rhombohedral FrRb2Ag3Sb2 (R-3m, No. 166)
functional: r²SCAN
formation energy from the elements: -0.43 eV atom⁻¹

rhombohedral CdZnSeTe (R3m, No. 160)
functional: r²SCAN
remark: doubtful: it includes the strain energy of another functional's geometry
formation energy from the elements: -0.67 eV atom⁻¹

tetragonal ZrTa2Al4 (I4/mmm, No. 139)
functional: HSE
formation energy from the elements: -0.45 eV atom⁻¹

orthorhombic In2BP3 (Imm2, No. 44)
functional: MACE-MPA-0+D3(BJ) (machine-learned potential)
formation energy from the elements: -0.02 eV atom⁻¹

tetragonal HfV3Ru4 (P4/mmm, No. 123)
functional: MACE-MPA-0 (machine-learned potential)
formation energy from the elements: -0.33 eV atom⁻¹

monoclinic GaIn3PAs3 (Cm, No. 8)
functional: SCAN+rVV10
formation energy from the elements: -0.30 eV atom⁻¹

triclinic Fe4AsP3Te4 (P1, No. 1)
functional: GGA-PBEsol
formation energy from the elements: -0.44 eV atom⁻¹

MgCd2ZnSe4 (R3m)
functional: HSE
formation energy from the elements: -0.94 eV atom⁻¹

davemaoite (monocalcium silicate) (Pm-3m, No. 221)
functional: GGA-PBEsol
formation energy from the elements: -2.96 eV atom⁻¹
observed: CaSiO3 (phase not stated): formation enthalpy -1634.9 kJ/mol, or -3.3889 eV/atom (single crystal, 298 K)

monoclinic RbCdClBr2 (P21/m, No. 11)
functional: r²SCAN+D3(BJ)-ATM
formation energy from the elements: -1.66 eV atom⁻¹

RbHI2 (I4/mcm)
functional: LDA
remark: doubtful: it includes the strain energy of another functional's geometry
formation energy from the elements: -1.05 eV atom⁻¹

Mg3La3AlGa2Si3 (C2)
functional: mBEEF
remark: doubtful: it includes the strain energy of another functional's geometry
formation energy from the elements: -0.42 eV atom⁻¹

tetragonal BeInAlSe4 (I-4, No. 82)
functional: BEEF-vdW
formation energy from the elements: -0.72 eV atom⁻¹

cubic MgIrSb (F-43m, No. 216)
functional: mBEEF
formation energy from the elements: -0.49 eV atom⁻¹

tetragonal YSn2N3 (I4/mmm, No. 139)
functional: HSE
formation energy from the elements: -0.05 eV atom⁻¹

cubic NaAg3TiS4 (P-43m, No. 215)
functional: PET-OMat-S (machine-learned potential)
formation energy from the elements: -0.73 eV atom⁻¹